{"compound": "rock-salt ScSe", "space_group": "Fm-3m", "system": "at 300 K", "method": "r²SCAN", "remark": "metallic, and in good metals electrons carry most of the heat; the lattice part leaves out scattering by electrons, so may be too high", "κe (Wiedemann–Franz, 300 K) [W m⁻¹ K⁻¹]": 11, "lattice thermal conductivity (kL) [W m⁻¹ K⁻¹]": 11, "isotope-pure lattice thermal conductivity (LTC) [W m⁻¹ K⁻¹]": 11, "lattice contribution to the thermal conductivity with 100 nm grains [W m⁻¹ K⁻¹]": 8.4, "thermal diffusivity of the lattice [mm²/s]": 5.8, "isochoric heat capacity Cv [MJ/(m³ K)]": 1.93, "heat-capacity-weighted anharmonic linewidth-to-frequency ratio in percent": 2.7}
{"compound": "dimagnesium silicide", "space_group": "No. 62", "system": "absolute temperature 300 K", "expt.": "Mg2Si (Fm-3m): thermal conductivity = 7.91 W/(m K); Mg2Si (antifluorite, Fm-3m): thermal conductivity = 7.9 W/(m K) (lattice part)", "method": "r²SCAN", "remark": "metallic, and in good metals electrons carry most of the heat; the lattice part leaves out scattering by electrons, so may be too high", "κe (Wiedemann–Franz, 300 K) [W m⁻¹ K⁻¹]": 12, "a-axis phonon thermal conductivity κph [W m⁻¹ K⁻¹]": 2.2, "lattice contribution to the b-axis thermal conductivity [W m⁻¹ K⁻¹]": 2.0, "lattice thermal conductivity along the c axis [W m⁻¹ K⁻¹]": 2.4}
{"compound": "C54 TiGe2", "space_group": "Fddd", "system": "at 300 K", "method": "r²SCAN", "remark": "metallic, and in good metals electrons carry most of the heat; the lattice part leaves out scattering by electrons, so may be too high", "κe (Wiedemann–Franz, 300 K) [W m⁻¹ K⁻¹]": 52, "a-axis phonon thermal conductivity κph [W m⁻¹ K⁻¹]": 7.3, "lattice contribution to the b-axis thermal conductivity [W m⁻¹ K⁻¹]": 7.1, "lattice thermal conductivity along the c axis [W m⁻¹ K⁻¹]": 14}
{"compound": "CuAu-type PtNi", "system": "absolute temperature 300 K", "method": "r²SCAN", "remark": "metallic, and in good metals electrons carry most of the heat; the lattice part leaves out scattering by electrons, so may be too high", "κe at 300 K (Wiedemann–Franz, PBEsol) [W m⁻¹ K⁻¹]": 170, "lattice thermal conductivity (kL) [W m⁻¹ K⁻¹]": 6.7, "isotope-pure lattice thermal conductivity (LTC) [W m⁻¹ K⁻¹]": 6.7, "lattice contribution to the thermal conductivity with 100 nm grains [W m⁻¹ K⁻¹]": 5.1, "thermal diffusivity of the lattice [mm²/s]": 2.2, "isochoric heat capacity Cv [MJ/(m³ K)]": 3.00, "heat-capacity-weighted anharmonic linewidth-to-frequency ratio in percent": 2.0}
{"compound": "cobalt digermanide", "space_group": "No. 64", "system": "absolute temperature 300 K", "method": "r²SCAN", "remark": "metallic, and in good metals electrons carry most of the heat; the lattice part leaves out scattering by electrons, so may be too high", "κe (Wiedemann–Franz, 300 K) [W m⁻¹ K⁻¹]": 40, "a-axis phonon thermal conductivity κph [W m⁻¹ K⁻¹]": 4.8, "lattice contribution to the b-axis thermal conductivity [W m⁻¹ K⁻¹]": 6.8, "lattice thermal conductivity along the c axis [W m⁻¹ K⁻¹]": 6.9}
{"compound": "AlNb4C3 MAX phase", "system": "absolute temperature 300 K", "expt.": "thermal conductivity = 13 W/(m K) (300 K)", "method": "r²SCAN", "remark": "metallic, and in good metals electrons carry most of the heat; the lattice part leaves out scattering by electrons, so may be too high", "κe (Wiedemann–Franz, 300 K) [W m⁻¹ K⁻¹]": 17, "lattice thermal conductivity (kL) [W m⁻¹ K⁻¹]": 51, "isotope-pure lattice thermal conductivity (LTC) [W m⁻¹ K⁻¹]": 52, "lattice contribution to the thermal conductivity with 100 nm grains [W m⁻¹ K⁻¹]": 26, "thermal diffusivity of the lattice [mm²/s]": 21, "isochoric heat capacity Cv [MJ/(m³ K)]": 2.45, "heat-capacity-weighted anharmonic linewidth-to-frequency ratio in percent": 0.19}
{"compound": "Ti3AlC4", "space_group": "Pm-3m", "system": "at 300 K", "method": "r²SCAN", "remark": "metallic, and in good metals electrons carry most of the heat; the lattice part leaves out scattering by electrons, so may be too high", "κe (Wiedemann–Franz, 300 K) [W m⁻¹ K⁻¹]": 43, "lattice thermal conductivity (kL) [W m⁻¹ K⁻¹]": 26, "isotope-pure lattice thermal conductivity (LTC) [W m⁻¹ K⁻¹]": 27, "lattice contribution to the thermal conductivity with 100 nm grains [W m⁻¹ K⁻¹]": 16, "thermal diffusivity of the lattice [mm²/s]": 9.0, "isochoric heat capacity Cv [MJ/(m³ K)]": 2.93, "heat-capacity-weighted anharmonic linewidth-to-frequency ratio in percent": 0.78}
{"compound": "L21 MnCo2Si", "system": "absolute temperature 300 K", "expt.": "thermal conductivity = 79 W/(m K) (300 K, total)", "method": "r²SCAN", "remark": "metallic, and in good metals electrons carry most of the heat; the lattice part leaves out scattering by electrons, so may be too high", "κe at 300 K (Wiedemann–Franz, PBEsol) [W m⁻¹ K⁻¹]": 67, "lattice thermal conductivity (kL) [W m⁻¹ K⁻¹]": 32, "isotope-pure lattice thermal conductivity (LTC) [W m⁻¹ K⁻¹]": 32, "lattice contribution to the thermal conductivity with 100 nm grains [W m⁻¹ K⁻¹]": 22, "thermal diffusivity of the lattice [mm²/s]": 9.5, "isochoric heat capacity Cv [MJ/(m³ K)]": 3.32, "heat-capacity-weighted anharmonic linewidth-to-frequency ratio in percent": 0.35}
{"compound": "yttrium dodecaboride", "space_group": "No. 225", "system": "absolute temperature 300 K", "expt.": "thermal conductivity = 27.2 W/(m K) (293 K)", "method": "r²SCAN", "remark": "metallic, and in good metals electrons carry most of the heat; the lattice part leaves out scattering by electrons, so may be too high", "κe (Wiedemann–Franz, 300 K) [W m⁻¹ K⁻¹]": 83, "lattice thermal conductivity (kL) [W m⁻¹ K⁻¹]": 30, "isotope-pure lattice thermal conductivity (LTC) [W m⁻¹ K⁻¹]": 32, "lattice contribution to the thermal conductivity with 100 nm grains [W m⁻¹ K⁻¹]": 18, "thermal diffusivity of the lattice [mm²/s]": 12, "isochoric heat capacity Cv [MJ/(m³ K)]": 2.63, "heat-capacity-weighted anharmonic linewidth-to-frequency ratio in percent": 0.75}
{"compound": "TiAl3-type InPd3", "system": "absolute temperature 300 K", "method": "r²SCAN", "remark": "metallic, and in good metals electrons carry most of the heat; the lattice part leaves out scattering by electrons, so may be too high", "κe (Wiedemann–Franz, 300 K) [W m⁻¹ K⁻¹]": 170, "intragrain lattice thermal conductivity along a for a grain size of 100 nm [W m⁻¹ K⁻¹]": 4.7, "lattice thermal conductivity along the b axis within a single 100 nm grain [W m⁻¹ K⁻¹]": 4.7, "κL along c in a single 100 nm grain [W m⁻¹ K⁻¹]": 6.3}
{"compound": "o-triiron boride", "system": "absolute temperature 300 K", "method": "r²SCAN", "remark": "metallic, and in good metals electrons carry most of the heat; the lattice part leaves out scattering by electrons, so may be too high", "κe at 300 K (Wiedemann–Franz, PBEsol) [W m⁻¹ K⁻¹]": 7.5, "lattice thermal conductivity (kL) [W m⁻¹ K⁻¹]": 12, "isotope-pure lattice thermal conductivity (LTC) [W m⁻¹ K⁻¹]": 12, "lattice contribution to the thermal conductivity with 100 nm grains [W m⁻¹ K⁻¹]": 8.0, "thermal diffusivity of the lattice [mm²/s]": 3.4, "isochoric heat capacity Cv [MJ/(m³ K)]": 3.46, "heat-capacity-weighted anharmonic linewidth-to-frequency ratio in percent": 0.72}
{"compound": "beta-elemental tantalum", "space_group": "No. 113", "system": "absolute temperature 300 K", "expt.": "Ta (bcc (α), Im-3m): thermal conductivity = 0.54 W/(cm K)", "method": "r²SCAN", "remark": "metallic, and in good metals electrons carry most of the heat; the lattice part leaves out scattering by electrons, so may be too high", "κe (Wiedemann–Franz, 300 K) [W m⁻¹ K⁻¹]": 3.7, "a-axis phonon thermal conductivity κph [W m⁻¹ K⁻¹]": 6.4, "lattice contribution to the b-axis thermal conductivity [W m⁻¹ K⁻¹]": 6.4, "lattice thermal conductivity along the c axis [W m⁻¹ K⁻¹]": 12}
{"compound": "iridium(IV) oxide", "space_group": "No. 136", "system": "absolute temperature 300 K", "method": "r²SCAN", "remark": "metallic, and in good metals electrons carry most of the heat; the lattice part leaves out scattering by electrons, so may be too high", "κe (Wiedemann–Franz, 300 K) [W m⁻¹ K⁻¹]": 85, "a-axis phonon thermal conductivity κph [W m⁻¹ K⁻¹]": 120, "lattice contribution to the b-axis thermal conductivity [W m⁻¹ K⁻¹]": 120, "lattice thermal conductivity along the c axis [W m⁻¹ K⁻¹]": 280}
{"compound": "Sn2Nb", "space_group": "No. 70", "system": "absolute temperature 300 K", "method": "r²SCAN", "remark": "metallic, and in good metals electrons carry most of the heat; the lattice part leaves out scattering by electrons, so may be too high", "κe (Wiedemann–Franz, 300 K) [W m⁻¹ K⁻¹]": 5.6, "lattice thermal conductivity (kL) [W m⁻¹ K⁻¹]": 2.2, "isotope-pure lattice thermal conductivity (LTC) [W m⁻¹ K⁻¹]": 2.2, "lattice contribution to the thermal conductivity with 100 nm grains [W m⁻¹ K⁻¹]": 1.5, "thermal diffusivity of the lattice [mm²/s]": 1.3, "isochoric heat capacity Cv [MJ/(m³ K)]": 1.77, "heat-capacity-weighted anharmonic linewidth-to-frequency ratio in percent": 6.8}
{"compound": "Pd2B", "space_group": "Pnnm", "system": "at 300 K", "method": "r²SCAN", "remark": "metallic, and in good metals electrons carry most of the heat; the lattice part leaves out scattering by electrons, so may be too high", "κe (Wiedemann–Franz, 300 K) [W m⁻¹ K⁻¹]": 65, "lattice thermal conductivity (kL) [W m⁻¹ K⁻¹]": 4.5, "isotope-pure lattice thermal conductivity (LTC) [W m⁻¹ K⁻¹]": 4.6, "lattice contribution to the thermal conductivity with 100 nm grains [W m⁻¹ K⁻¹]": 3.6, "thermal diffusivity of the lattice [mm²/s]": 1.6, "isochoric heat capacity Cv [MJ/(m³ K)]": 2.76, "heat-capacity-weighted anharmonic linewidth-to-frequency ratio in percent": 2.9}
{"compound": "full-Heusler MnCo2Ge", "system": "absolute temperature 300 K", "method": "r²SCAN", "remark": "metallic, and in good metals electrons carry most of the heat; the lattice part leaves out scattering by electrons, so may be too high", "κe at 300 K (Wiedemann–Franz, PBEsol) [W m⁻¹ K⁻¹]": 67, "lattice thermal conductivity (kL) [W m⁻¹ K⁻¹]": 32, "isotope-pure lattice thermal conductivity (LTC) [W m⁻¹ K⁻¹]": 35, "lattice contribution to the thermal conductivity with 100 nm grains [W m⁻¹ K⁻¹]": 23, "thermal diffusivity of the lattice [mm²/s]": 9.7, "isochoric heat capacity Cv [MJ/(m³ K)]": 3.28, "heat-capacity-weighted anharmonic linewidth-to-frequency ratio in percent": 0.38}